Computed values

formula & space group & system & functional & result \\
\hline
HfCdAs2 & P-4m2 & - & r²SCAN & incompressibility 63 GPa \\
TaCoGe & Pnma & double counting: fixed, kelvin: 600 & PBEsol+DMFT at 600 K with a fixed double counting, paramagnetic & DMFT gap in the paramagnetic phase 0.0 eV; mass renormalisation factor within DMFT 1.3; γ$_{DMFT}$ per f.u. 1.8 mJ/(mol K²); largest dynamically screened local magnetic moment along a single axis in the paramagnetic phase (DMFT) 0.1 μB; max. local √⟨m_z²⟩ (DMFT) 1.40 μB \\
Ba$_{2}$MgF$_{6}$ & P$\bar{3}$m1 & - & r2SCAN0 & net magnetization 0.00 Bohr magnetons per atom \\
K$_{6}$Au$_{3}$Bi & Fm$\bar{3}$m & - & HSE & computed minimum vertical gap between the valence and conduction bands 1.11 eV \\
KI3 & C2/m & - & GGA-PBE & atomic volume 68.1 A^3/atom \\
DyPtAl & P$\bar{6}$2m & - & GGA-PBE & density ρ 10.71 g/cm3; energy relative to competing phases 24 meV/atom; density of states at the Fermi level 0.80 per eV per atom \\
BiRuSe & P21/c & - & HSE & computed minimum vertical gap between the valence and conduction bands 1.01 eV \\
UPdAs & P6$_{3}$/mmc & - & r²SCAN & atomic volume 21.2 A^3/atom \\
CsLiMoO$_{4}$ & Cc & - & r2SCANh & ΔH$_{f}$ -2.31 eV/atom \\
CrV$_{2}$F$_{6}$ & P2$_{1}$/c & - & a test of r2SCAN+U+rVV10's magnetic order (no splitting calculated) & average altermagnetic spin splitting (HSE06) 0.000 eV \\
SrGaRuO$_{5}$ & C2/c & - & r²SCAN & ΔH$_{f}$ -2.00 eV/atom \\
BiTe$_{2}$Br$_{4}$ & P$\bar{1}$ & - & r2SCAN+rVV10 & first-step mass loss due to Br release 10.2 % \\